Calculated properties

| Crystal | Space group | Case | Functional | Remark | Result |
|---|---|---|---|---|---|
| Ag2ZnSnS3Te | No. 1 | substitutional arsenic impurity at the tellurium site, substituted fraction x = 1/4 | r2SCAN+rVV10 | - | theoretical highest occupied to lowest unoccupied eigenvalue gap 0.140 eV |
| CaZn2GaAl(100) | No. 44 | t_film = 12.2 Å | DFT-HSE06 | doubtful: it includes the strain energy of another functional's geometry | surface formation energy 1.08 J m⁻² |
| CrFeCoGa(110) | No. 216 | t_film = 4.0 Å | DFT-r2SCAN | doubtful | density of states N(E) averaged over approximately EF ± 0.2 eV 0.872 states/eV per atom; spin polarization near the Fermi level -33.33 %; largest atomic spin magnetic moment 2.727 Bohr magnetons |
| Hf3Zr5N8 | P-1 | neutral N vacancy (site 2 of 4), 32-atom cell, from the pure elements | vdW-DF2 | doubtful: it includes the strain energy of another functional's geometry | energy of formation 3.20 eV |